DFT results

tetragonal (P42/nmc) ZrO2 with Gd on 6.25% of the cation sites and compensating vacancies on 1.56% of the O sites (clamped to the polar phase's (111) plane at 0% biaxial strain, in its own lowest orientation, one quasi-random Zr30Gd2O63 cell) was studied in r2SCAN+rVV10, where its effective coordination of Gd atoms equals 7.8, its average bond length lav of Gd equals 2.344 angstrom, its effective coordination of Zr atoms equals 6.7, its average bond length lav of Zr equals 2.156 angstrom, its effective coordination of O atoms equals 3.4 and its average bond length lav of O equals 2.165 angstrom.
Within r2SCAN+rVV10, polar orthorhombic (Pca21) HfO2 with Gd on 6.25% of the cation sites and compensating vacancies on 1.56% of the O sites ((001) film at +1% biaxial strain, one quasi-random Hf30Gd2O63 cell) is found to have an effective coordination of Gd atoms of 6.4, an average bond length lav of Gd of 2.299 angstrom, an effective coordination of Hf atoms of 6.6, an average bond length lav of Hf of 2.136 angstrom, an effective coordination of O atoms of 3.4 and an average bond length lav of O of 2.141 angstrom.